Calculations on Au2CoGeS4 (Pmn21) with DFT-PBEsol (remark: not the ground state) yield a calculated electronic band gap of 0.00 eV.
With rev-vdW-DF2, we obtain for Ga$_{5}$Al$_{3}$TeSe$_{7}$ (P3m1, trigonal) (-0.75% (0001) biaxial strain) (remark: doubtful) an average electron effective mass of 0.13 m₀.